bare Rh(111), surface Rh atom (bonded to 9 Rh, and to C of the adsorbate; 0.1 Å above the adsorbate-free surface's top heavy atom; one of 3 alike) beside intact adsorbed CF, coverage 1.01 per nm²; r2SCAN ΔSCF on r2SCAN+rVV10 geometries (remark: its lab check passed, but had no case like this); Rh 3d5/2 binding energy (referenced to the Fermi level, calibrated to one measured line) 307.08 eV; binding energy offset of the rhodium 3d5/2 photoemission peak from the substrate's own peak -0.14 eV; initial-state contribution to the Rh 3d5/2 core-level shift relative to the substrate peak -0.33 eV; Rh 3d5/2 XPS shift due to final-state effects, measured from the substrate's own peak 0.19 eV